First-principles data

Crystal & Symmetry & System & Theory & Result \\
\hline
potassium sodium aluminum sulfide (KNaAl2S4) & I-4 & - & HSEsol & total magnetic moment per atom 0.00 μB per atom \\
magnesium sulfide (MgS2) & I4/mcm & - & DFT (r2SCAN) & ρ_calc 2.80 g/cm³; decomposition energy (negative if stable) 211 meV/atom; E_coh per atom 3.45 eV per atom \\
Be2Os(CN)6 & P-31m & - & r²SCAN, harmonic & lowest zone-center optical phonon frequency from r2SCAN (imaginary modes shown as negative) -337 cm-1; r2SCAN maximum zone-center phonon frequency without the nonanalytic correction 2178 cm-1; ω_min at cell-doubling q-points (r2SCAN, negative if imaginary) -356 cm-1; wavenumber of the largest imaginary mode at the r²SCAN level (written as negative, 0 if absent) -356 cm-1; maximum phonon wavenumber at the r2SCAN level 2178 cm-1 \\
rubidium cobalt iodide (Rb2CoI4) & P21/m & - & r²SCAN+rVV10 & total magnetic moment per atom 0.00 μB per atom \\
SrYMnFeO6 & Pc & - & r²SCAN+U & volume 11.2 Å³/atom \\
half-Heusler FeTiTe & - & - & hybrid DFT (HSE06) & computed band gap 2.03 eV \\
Zr3Zn & Pm-3m & - & DFT (r2SCAN) & total magnetic moment per atom 0.00 μB per atom \\
K3Au4Te4 & P-6m2 & no spin & r²SCAN+rVV10 & computed band gap 0.00 eV \\
barium lanthanum iron oxide (BaLaFe3O7) & Cmm2 & - & r²SCAN+U & computed band gap 2.97 eV \\
gold chloride (AuCl) & I41/amd & - & hybrid DFT (HSE06) & computed smallest direct gap 2.14 eV \\
manganese cobalt arsenide (MnCoAs) & Pnma & - & DFT (r2SCAN) & volume 14.0 Å³/atom \\
hexagonal LiZnSb & - & - & DFT (r2SCAN) & volume 20.2 Å³/atom \\
rubidium iron zinc arsenide (RbFeZnAs2) & I-4m2 & - & r²SCANh & total magnetic moment per atom 0.00 μB per atom \\
Rb2CuInBr6 & P21 & - & HSEsol & total magnetic moment per atom 0.00 μB per atom \\
Mn3CoSb2Te2 & P2/m & - & r²SCAN+rVV10 & total magnetic moment per atom 1.65 μB per atom \\
(SCl2)(POCl3) & P21/m & - & DFT (r2SCAN) & total magnetic moment per atom 0.00 μB per atom \\